{"compound": "Zr6NbRh5", "space_group": "Immm", "system": "(001) surface, 6.9 Å thick film", "method": "r²SCAN+SOC", "density of states within about 0.2 eV of the Fermi level [states/eV per atom]": 0.900}
{"compound": "PdNi4Cu4", "space_group": "I4/mmm", "system": "(100) surface, 7.6 Å thick film", "method": "DFT-PBEsol", "density of states within about 0.2 eV of the Fermi level [states/eV per atom]": 1.153, "spin polarisation near the Fermi level [%]": -67.82, "largest spin moment on one atom [μB]": 0.666}
{"compound": "CrRh2", "space_group": "I4/mmm", "system": "(101) surface, 12.9 Å thick film", "method": "vdW-DF-C09", "density of states within about 0.2 eV of the Fermi level [states/eV per atom]": 1.062}
{"compound": "MgLaGa2Al", "space_group": "I-4m2", "system": "(100) surface, 4.3 Å thick film", "method": "r²SCAN+SOC", "density of states within about 0.2 eV of the Fermi level [states/eV per atom]": 0.598}
{"compound": "ScHfN", "space_group": "P3m1", "method": "optB88-vdW", "density of states within about 0.2 eV of the Fermi level [states/eV per atom]": 0.739, "mean Fermi velocity [10⁵ m/s]": 2.679}
{"compound": "TiCo6Al5", "space_group": "Cmmm", "system": "(010) surface, 12.0 Å film", "method": "DFT-r2SCAN", "density of states within about 0.2 eV of the Fermi level [states/eV per atom]": 0.499}
{"compound": "Ni4Au2Si7", "system": "(001) thin film, around 8 Å in thickness", "method": "DFT-PBEsol", "density of states within about 0.2 eV of the Fermi level [states/eV per atom]": 0.467}
{"compound": "Co2Ag2Cu", "space_group": "C2/m", "system": "(001) surface, 5.5 Å thick film", "method": "DFT-HSE06", "density of states within about 0.2 eV of the Fermi level [states/eV per atom]": 0.303, "spin polarisation near the Fermi level [%]": -3.09, "largest spin moment on one atom [μB]": 2.276}
{"compound": "Au4Ag3Al", "space_group": "P4/mmm", "method": "DFT-HSE06", "density of states within about 0.2 eV of the Fermi level [states/eV per atom]": 0.234}
{"compound": "Y5SnSe4", "space_group": "I4/m", "method": "DFT-r2SCAN", "density of states within about 0.2 eV of the Fermi level [states/eV per atom]": 0.423}
{"compound": "Hf4S", "space_group": "P2/c", "system": "(001) surface, 11.4 Å film", "method": "DFT-r2SCAN", "density of states within about 0.2 eV of the Fermi level [states/eV per atom]": 0.979}
{"compound": "YSc2Ir3", "space_group": "P4/mmm", "system": "(101) surface, 12.3 Å thick film", "method": "DFT-PBEsol", "remark": "doubtful", "density of states within about 0.2 eV of the Fermi level [states/eV per atom]": 0.481}